Computed values

1. Ba2Lu2O5 in P4/mmm: MACE-MPA-0 (machine-learned potential) single-crystal elastic constant C11 139.2 GPa, single-crystal elastic constant C12 149.8 GPa, single-crystal elastic constant C13 57.92 GPa, single-crystal elastic constant C33 127.8 GPa, single-crystal elastic constant C44 40.55 GPa
2. Mg3Ag2P2Te in P4/mmm: SevenNet-l3i5 (machine-learned potential) single-crystal elastic constant C11 111.0 GPa, single-crystal elastic constant C12 47.19 GPa, single-crystal elastic constant C13 44.32 GPa, single-crystal elastic constant C33 86.77 GPa, single-crystal elastic constant C44 -37.95 GPa
3. Ru5Cu2Ni in R-3m: MACE-MPA-0 (machine-learned potential) single-crystal elastic constant C11 391.2 GPa, single-crystal elastic constant C12 212.8 GPa, single-crystal elastic constant C13 145.8 GPa, single-crystal elastic constant C33 458.2 GPa, single-crystal elastic constant C44 39.95 GPa
4. UPb in Pm-3m: rVV10 (remark: doubtful: the cell is unstable against strain in DFT) single-crystal elastic constant C11 52.25 GPa, single-crystal elastic constant C12 72.48 GPa, single-crystal elastic constant C44 37.66 GPa
5. Ca4AgO5 in I4/m: MACE-MPA-0 (machine-learned potential) single-crystal elastic constant C11 131.6 GPa, single-crystal elastic constant C12 102.0 GPa, single-crystal elastic constant C13 70.29 GPa, single-crystal elastic constant C33 196.2 GPa, single-crystal elastic constant C44 61.13 GPa
6. Hf3SbN in Pm-3m: PET-OMat-S (machine-learned potential) (remark: doubtful: the cell is unstable against strain in DFT) single-crystal elastic constant C11 118.6 GPa, single-crystal elastic constant C12 145.8 GPa, single-crystal elastic constant C44 12.82 GPa
7. MgZrCoIn in F-43m, cell parameters taken from MgZrIrIn: PBEsol (remark: doubtful) single-crystal elastic constant C11 120.2 GPa, single-crystal elastic constant C12 73.69 GPa, largest atomic spin magnetic moment 0.000 μ_B
8. Pb4ZnS5 in R-3m: PET-MAD-S 1.6 (machine-learned potential) single-crystal elastic constant C11 59.12 GPa, single-crystal elastic constant C12 74.50 GPa, single-crystal elastic constant C13 49.74 GPa, single-crystal elastic constant C33 98.92 GPa, single-crystal elastic constant C44 27.81 GPa
9. AuSO4 in I-4: MACE-MPA-0 (machine-learned potential) single-crystal elastic constant C11 -35.52 GPa, single-crystal elastic constant C12 149.7 GPa, single-crystal elastic constant C13 22.24 GPa, single-crystal elastic constant C33 41.23 GPa, single-crystal elastic constant C44 17.07 GPa
10. Ru3Te2 in R32: PET-OMat-S (machine-learned potential) single-crystal elastic constant C11 187.3 GPa, single-crystal elastic constant C12 144.5 GPa, single-crystal elastic constant C13 80.19 GPa, single-crystal elastic constant C33 214.5 GPa, single-crystal elastic constant C44 -157.3 GPa
11. Hf8GaN4 in I4/m: MACE-MPA-0 (machine-learned potential) single-crystal elastic constant C11 180.0 GPa, single-crystal elastic constant C12 183.7 GPa, single-crystal elastic constant C13 109.4 GPa, single-crystal elastic constant C33 312.1 GPa, single-crystal elastic constant C44 94.96 GPa
12. Au2TiF6 in P-31m: LDA (remark: doubtful: the cell is unstable against strain in DFT) single-crystal elastic constant C11 89.32 GPa, single-crystal elastic constant C12 73.89 GPa, single-crystal elastic constant C13 87.08 GPa, single-crystal elastic constant C33 215.9 GPa, single-crystal elastic constant C44 -20.00 GPa
13. LaN2 in Fm-3m: r2SCAN (remark: doubtful: the cell is unstable against strain in DFT) single-crystal elastic constant C11 -2.98 GPa, single-crystal elastic constant C12 155.8 GPa, single-crystal elastic constant C44 36.06 GPa
14. PtBr2 in Pa-3: PET-OMat-S (machine-learned potential) (remark: doubtful: the cell is unstable against strain in DFT) single-crystal elastic constant C11 -131.9 GPa, single-crystal elastic constant C12 168.9 GPa, single-crystal elastic constant C44 -5.71 GPa
15. ZrCu2Sb in P6_3/mmc: r2SCAN (remark: doubtful: the cell is unstable against strain in DFT) single-crystal elastic constant C11 120.4 GPa, single-crystal elastic constant C12 182.2 GPa, single-crystal elastic constant C13 70.04 GPa, single-crystal elastic constant C33 192.9 GPa, single-crystal elastic constant C44 25.31 GPa
16. In6GaBi in P4/mmm: MACE-MPA-0 (machine-learned potential) single-crystal elastic constant C11 33.32 GPa, single-crystal elastic constant C12 33.19 GPa, single-crystal elastic constant C13 33.00 GPa, single-crystal elastic constant C33 38.37 GPa, single-crystal elastic constant C44 6.53 GPa
17. Co2FeNi3 in P4/mmm: PBEsol single-crystal elastic constant C11 433.0 GPa, single-crystal elastic constant C12 76.48 GPa, single-crystal elastic constant C13 170.7 GPa, single-crystal elastic constant C33 345.3 GPa, single-crystal elastic constant C44 155.0 GPa, Poisson's ratio (Voigt–Reuss–Hill average) 0.287
18. PdAuAl2 in P-3m1: MACE-MPA-0 (machine-learned potential) (remark: doubtful: the cell is unstable against strain in DFT) single-crystal elastic constant C11 88.70 GPa, single-crystal elastic constant C12 100.8 GPa, single-crystal elastic constant C13 89.99 GPa, single-crystal elastic constant C33 211.9 GPa, single-crystal elastic constant C44 54.74 GPa
19. MnFeHfSn2 in I-4m2: PET-OMat-S (machine-learned potential) single-crystal elastic constant C11 81.16 GPa, single-crystal elastic constant C12 127.6 GPa, single-crystal elastic constant C13 70.07 GPa, single-crystal elastic constant C33 134.5 GPa, single-crystal elastic constant C44 24.26 GPa
20. In2CrO6 in I-42m, on the lattice of In2MoO6: MACE-MPA-0 (machine-learned potential) single-crystal elastic constant C11 137.0 GPa, single-crystal elastic constant C12 91.51 GPa, single-crystal elastic constant C13 63.84 GPa, single-crystal elastic constant C33 161.6 GPa, single-crystal elastic constant C44 -5.96 GPa
21. tantalum arsenide in P6_3/mmc: LDA (remark: doubtful: the cell is unstable against strain in DFT) single-crystal elastic constant C11 172.4 GPa, single-crystal elastic constant C12 205.3 GPa, single-crystal elastic constant C13 31.46 GPa, single-crystal elastic constant C33 399.6 GPa, single-crystal elastic constant C44 6.01 GPa
22. MoNi4 in R-3m: EAM (force field) single-crystal elastic constant C11 211.0 GPa, single-crystal elastic constant C12 99.99 GPa, single-crystal elastic constant C13 72.37 GPa, single-crystal elastic constant C33 262.2 GPa, single-crystal elastic constant C44 26.24 GPa
23. Sc3Al3WO12 in R3: CHGNet 0.3.0+D3(BJ) (machine-learned potential) single-crystal elastic constant C11 193.2 GPa, single-crystal elastic constant C12 141.2 GPa, single-crystal elastic constant C13 139.6 GPa, single-crystal elastic constant C33 305.4 GPa, single-crystal elastic constant C44 54.69 GPa
24. Nb4Ag3Au5 in I4mm: MACE-MPA-0 (machine-learned potential) single-crystal elastic constant C11 147.6 GPa, single-crystal elastic constant C12 153.5 GPa, single-crystal elastic constant C13 107.2 GPa, single-crystal elastic constant C33 169.9 GPa, single-crystal elastic constant C44 45.49 GPa
25. LiO2Cl in P4_2/ncm: PBEsol+D3 (remark: doubtful: it relaxed to a cell whose proportions differ from the given one's by over 8%) single-crystal elastic constant C11 35.07 GPa, single-crystal elastic constant C12 25.19 GPa, single-crystal elastic constant C13 22.58 GPa, single-crystal elastic constant C33 29.46 GPa, single-crystal elastic constant C44 -1.00 GPa
26. Ba6IrO in P-31m: SevenNet-l3i5 (machine-learned potential) single-crystal elastic constant C11 1.95 GPa, single-crystal elastic constant C12 0.70 GPa, single-crystal elastic constant C13 0.66 GPa, single-crystal elastic constant C33 52.24 GPa, single-crystal elastic constant C44 -0.06 GPa
27. TaW2Al5 in P4/mmm: EAM (force field) (remark: doubtful: it relaxed to a cell whose proportions differ from the given one's by over 8%) single-crystal elastic constant C11 128.8 GPa, single-crystal elastic constant C12 157.8 GPa, single-crystal elastic constant C13 97.52 GPa, single-crystal elastic constant C33 143.5 GPa, single-crystal elastic constant C44 38.64 GPa
28. Rb2AgCoCl6 in P-3m1: PET-OMat-S (machine-learned potential) single-crystal elastic constant C11 20.05 GPa, single-crystal elastic constant C12 6.18 GPa, single-crystal elastic constant C13 0.67 GPa, single-crystal elastic constant C33 30.79 GPa, single-crystal elastic constant C44 0.29 GPa
29. Ba2In in P-62m: HSE06 single-crystal elastic constant C11 11.32 GPa, single-crystal elastic constant C12 27.56 GPa, single-crystal elastic constant C13 10.96 GPa, single-crystal elastic constant C33 29.47 GPa, single-crystal elastic constant C44 12.96 GPa
30. Cu3NO3Se in R3c: r2SCAN single-crystal elastic constant C11 63.22 GPa, single-crystal elastic constant C12 29.04 GPa, single-crystal elastic constant C13 29.28 GPa, single-crystal elastic constant C33 45.44 GPa, single-crystal elastic constant C44 5.54 GPa
31. SrNiCl6 in R-3: LDA+U single-crystal elastic constant C11 70.11 GPa, single-crystal elastic constant C12 47.25 GPa, single-crystal elastic constant C13 37.21 GPa, single-crystal elastic constant C33 73.90 GPa, single-crystal elastic constant C44 11.18 GPa
32. MgCu2F6 in P-31m: PBEsol (remark: doubtful: the cell is unstable against strain in DFT) single-crystal elastic constant C11 82.54 GPa, single-crystal elastic constant C12 156.3 GPa, single-crystal elastic constant C13 82.41 GPa, single-crystal elastic constant C33 111.0 GPa, single-crystal elastic constant C44 -72.59 GPa